First-principles data

4H-SiC(0001), with one H on each top Si atom, after adsorbing 4.1 H per nm², reaction H(g) → H(surface), periodic surface cell, 0.98 nm² in area by RPBE//r²SCAN+rVV10 (remark: r2SCAN+rVV10 missed its lab check on metals; a rebuilt layer, which a real surface needn't reach; on the hexagonally stacked one of this polytype's two terraces) -> cumulative average reaction energy up to this coverage, starting from zero -1.90 eV